Computed values

compound & space group & case & functional & result \\
\hline
ZrNi2Si2 & I4/mmm, #139 & - & r²SCAN & frequency of the lowest Γ-point optical mode (negative values denote imaginary frequencies) 168.8 1/cm \\
Cu2SnTe3 & Imm2, #44 & - & SevenNet-0 (machine-learned potential) & frequency of the lowest Γ-point optical mode (negative values denote imaginary frequencies) 40.09 1/cm \\
K2CdBr2Cl2 & C2/m, #12 & -0.75% isotropic strain within the (001) plane & PET-OMAD-S (machine-learned potential) & frequency of the lowest Γ-point optical mode (negative values denote imaginary frequencies) 50.97 1/cm \\
ZrIn3 & I4/mmm, #139 & +2.4% isotropic strain within the (001) plane & HSE06 & frequency of the lowest Γ-point optical mode (negative values denote imaginary frequencies) 74.17 1/cm \\
ordered Hf0.5Zr0.5SeTe & P-3m1, #164 & - & optB88-vdW & frequency of the lowest Γ-point optical mode (negative values denote imaginary frequencies) 17.86 1/cm \\
IrAgCu2 & P4/mmm, #123 & under an applied pressure of 2.5 GPa & PBEsol & frequency of the lowest Γ-point optical mode (negative values denote imaginary frequencies) 93.09 1/cm \\
ordered Cd0.6Hg0.4Te & Imm2, #44 & - & PBEsol & frequency of the lowest Γ-point optical mode (negative values denote imaginary frequencies) 21.31 1/cm; isotropic average of the lattice thermal conductivity tensor at room temperature 1.706 W/(m·K); mean phonon thermal conductivity κ_ph at room temperature, excluding phonon-isotope scattering 1.713 W/(m·K) \\
TaNO & I41md & +1.5% biaxial strain in the (001) plane, other dimensions held & r²SCAN & frequency of the lowest Γ-point optical mode (negative values denote imaginary frequencies) 80.62 1/cm; average high-frequency dielectric constant 6.710; direction-averaged n(0) 2.590 \\
L10 FePt & P4/mmm, #123 & - & HSE06 & frequency of the lowest Γ-point optical mode (negative values denote imaginary frequencies) 163.8 1/cm \\
GeSb3 & R-3m, #166 & - & r²SCAN & frequency of the lowest Γ-point optical mode (negative values denote imaginary frequencies) 47.32 1/cm \\
ordered Cd0.5Mg0.5S0.5Te0.5 & Pmm2, #25 & - & r²SCAN & frequency of the lowest Γ-point optical mode (negative values denote imaginary frequencies) 54.72 1/cm; average high-frequency dielectric constant 5.418; direction-averaged n(0) 2.328 \\
RbLiMgSe2 & I-4m2, #119 & - & MACE-MPA-0+D3(BJ) (machine-learned potential) & frequency of the lowest Γ-point optical mode (negative values denote imaginary frequencies) 55.91 1/cm \\
Mg5Pt3 & Cmmm, #65 & - & PET-OMat-S (machine-learned potential) & frequency of the lowest Γ-point optical mode (negative values denote imaginary frequencies) 54.39 1/cm \\
PdNiInSn & F-43m, #216 & - & PBEsol & frequency of the lowest Γ-point optical mode (negative values denote imaginary frequencies) 89.03 1/cm; λ_e-ph 0.777; electron MFP at room temperature 4.227 nm \\
LaAgCdSb2 & P3m1, #156 & under an applied pressure of 3 GPa & HSE06 & frequency of the lowest Γ-point optical mode (negative values denote imaginary frequencies) 49.22 1/cm \\
Zr2NbCo2 & Immm, #71 & +2.4% isotropic strain within the (001) plane & MACE-MPA-0 (machine-learned potential) & frequency of the lowest Γ-point optical mode (negative values denote imaginary frequencies) 84.61 1/cm \\
ordered BaCaSi0.5Ge0.5S4 & Pm, #6 & - & MACE-MPA-0 (machine-learned potential) & frequency of the lowest Γ-point optical mode (negative values denote imaginary frequencies) -60.50 1/cm \\
WRu2 & P-1, #2 & - & HISS & frequency of the lowest Γ-point optical mode (negative values denote imaginary frequencies) 51.08 1/cm \\
Co8N & Fm-3m, #225 & under +4.5% shear between [001] and [110] & PBEsol & frequency of the lowest Γ-point optical mode (negative values denote imaginary frequencies) 108.2 1/cm \\
YIrRh2C & P4/mmm, #123 & - & PET-OMat-S (machine-learned potential) & frequency of the lowest Γ-point optical mode (negative values denote imaginary frequencies) 102.8 1/cm \\
Pb3S2Se & C2/c, #15 & - & PET-OMat-S (machine-learned potential) & frequency of the lowest Γ-point optical mode (negative values denote imaginary frequencies) 14.27 1/cm \\
β-WO3 & Pbcn, #60 & under an applied pressure of 6 GPa & r²SCAN & frequency of the lowest Γ-point optical mode (negative values denote imaginary frequencies) -83.40 1/cm \\
Mo2CSi & P6_3/mmc, #194 & - & HSE06 & frequency of the lowest Γ-point optical mode (negative values denote imaginary frequencies) 78.68 1/cm \\
ordered Cd0.75Hg0.25Te & R3m, #160 & uniaxial strain ε = +1.5% along [1-100] & HSE06 & frequency of the lowest Γ-point optical mode (negative values denote imaginary frequencies) 21.71 1/cm \\
VS2 & Pa-3, #205 & in the MnS2 lattice & MACE-MPA-0 (machine-learned potential) & frequency of the lowest Γ-point optical mode (negative values denote imaginary frequencies) -84.26 1/cm \\
Cs2NaGaF6 & Fm-3m, #225 & - & HSE06 & frequency of the lowest Γ-point optical mode (negative values denote imaginary frequencies) 78.40 1/cm \\
ordered Al1.5Ga0.5CO & Fmm2, #42 & uniaxial strain ε = -1.6% along [010] & PBEsol & frequency of the lowest Γ-point optical mode (negative values denote imaginary frequencies) 174.9 1/cm \\
Cd2HfSnO6 & R3, #146 & +1.5% isotropic strain within the (0001) plane & PBEsol & frequency of the lowest Γ-point optical mode (negative values denote imaginary frequencies) 73.45 1/cm; average high-frequency dielectric constant 5.098; direction-averaged n(0) 2.258; Δn (n_e − n_o) -0.084 \\
InNbO4 & Pnc2 & +1.2% biaxial strain in the (001) plane & r²SCAN & frequency of the lowest Γ-point optical mode (negative values denote imaginary frequencies) 125.9 1/cm; average high-frequency dielectric constant 4.868; direction-averaged n(0) 2.206 \\
Y2RuAl & P4/mmm & - & PBEsol & frequency of the lowest Γ-point optical mode (negative values denote imaginary frequencies) 108.5 1/cm; e-ph resistivity at room temperature (I ∥ ab) 19.61 μΩ cm; c-axis resistivity due to electron-phonon scattering at room temperature 17.67 μΩ cm; λ_e-ph 0.331; electron MFP at room temperature 8.389 nm \\
ordered Ge0.25Si0.75 & P-3m1, #164 & - & HSE06 & frequency of the lowest Γ-point optical mode (negative values denote imaginary frequencies) 69.63 1/cm \\
CdCu2Zn4 & I4/mmm, #139 & - & PET-OMAD-S (machine-learned potential) & frequency of the lowest Γ-point optical mode (negative values denote imaginary frequencies) 62.01 1/cm \\